At the PET-OMAD-S (machine-learned potential) level, cotunnite-type lead bromide shows a bulk modulus K of 20 GPa.